DFT results

Calculations on ZnO (P63mc) with V on 2.78% of the Zn sites (1.2×10²¹ cm⁻³) (periodic array of neutral dopants, at the undoped r2SCAN lattice, no spin-orbit coupling) with HSE06 on r2SCAN geometries (remark: not checked against measurements) yield a Fermi level above the conduction band edge (undoped host with as many electrons in rigid bands) of 1.175 eV and a density of states at the Fermi level (undoped host with as many electrons in rigid bands) of 1.9e+21 per eV per cm³.

With r2SCAN+rVV10, we obtain for an N atom (in C6H14N; bonded to 2 C, and to Ge of the surface) of the adsorbed product of the step SiH3(NiPr2) → SiH3* + NiPr2* on bare Ge(100), with buckled dimers (p(2×2)) (coverage 0.78 per nm²) (remark: the product may have lower forms) a bond length N-C of 1.47 Å, a bond length N-Ge (to the surface) of 1.85 Å and a height above the adsorbate-free surface's top heavy atom of 1.5 Å.